According to hybrid DFT (HSE06), Cu2GeTeSe2 (No. 36) has a computed band gap E_g of 0.76 eV. At the evGW+BSE level, PNBrCl (Cm) (2 + 2 superlattice) shows a binding energy E_bind of the lowest momentum-direct exciton of 1.944 eV, an energy of the first bright exciton of 5.817 eV and a RI at 589 nm (incl. excitons) of 1.703. At the EAM (force field) level, TaTiCo2Pt2Al2 (No. 10) (2 + 2 superlattice) shows a B_0 of 169 GPa. According to LDA+SOC, Mg2Zn2SSe3 (No. 42) (1 + 1 superlattice) has a computed band gap E_g of 1.61 eV. According to hybrid DFT (HSE06), Ag2ScAlO4 (P2/c) (2 + 2 superlattice) has an average volume per atom of 12.4 Å³ per atom. At the DFT-PBEsol level, PtSiGe (No. 129) (1 + 1 superlattice) shows a DOS near E_F (about ±0.4 eV) of 0.368 states/eV per atom. At the DFT (LDA) level, Cs2MnCdBr6 (No. 164) (1 + 1 superlattice) shows an average volume per atom of 30.6 Å³ per atom. According to DFT (r2SCAN), Mg2C3 (No. 12) has a median optical excitation energy of 4.572 eV. According to DFT-PBEsol, Cu3Ni3Sn2 (No. 187) (1 + 1 superlattice) has a 589 nm reflectivity of 53.58 %, a 589 nm refractive index of 2.539, a 193 nm refractive index of 1.496 and a k at 193 nm of 2.139. According to optPBE-vdW, AuAlZn (No. 123) (2 + 2 superlattice) has an average volume per atom of 19.0 Å³ per atom. According to r2SCAN+SOC, LiPdCu6 (No. 129) (2 + 2 superlattice) has an average volume per atom of 12.0 Å³ per atom. At the DFT-PBEsol level, LaDyCo4B2C2 (No. 38) (1 + 1 superlattice) (remark: not the ground state) shows a magnetic moment per atom of 0.47 μB per atom.